Calculated properties

ωB97M-V/SMD//B3LYP-D4 run on first transition state in the aqueous oxidation of the Si-Ge bond of Si(GeH3)(OH)2-GeH3 (a cluster model of SiGe) by H2O2 with HF, 3 further explicit waters, etchant at 1 mol/L, its parts already together, multistep oxidation; at this point: Si-O forms and 3 H transfers finished: Si–Ge(leaving group) Wiberg bond index = 0.93, IAO partial charge of the central Si = 1.09 e, q_IAO(leaving Ge) = 0.20 e, Wiberg index of the developing Si···O bond = 0.28
PBEsol on r2SCAN geometries run on (111) intrinsic stacking fault in a random fcc Ag₀.₇₅Pd₀.₂₅ alloy, without segregation (remark: the same calculation in r2SCAN missed its lab check) finished: stacking fault energy = 43.4 mJ/m²